Calculated properties

(130)-oriented ZnCu2GeTe3S surface (space group Cm)
functional: band alignment (HSE06, as a correction to r²SCAN+rVV10)
CBM energy above the H⁺/H₂ level at pH 7 (HSE06): -0.25 eV
E(O₂/H₂O) − EV (HSE06, pH 7): -0.34 eV
limiting overpotential available for splitting neutral water on the most stable crystal face at the HSE06 level: -0.34 eV

(110)-oriented Heusler InPd2Lu surface
functional: the study of adsorption in BEEF-vdW (on RPBE's structures)
BEEF-vdW ensemble uncertainty in the O adsorption energy: 0.34 eV
Bayesian error estimate for the OOH adsorption energy (BEEF-vdW): 0.33 eV
σ_BEEF-vdW(ΔE_ads(O) − ΔE_ads(OOH)): 0.15 eV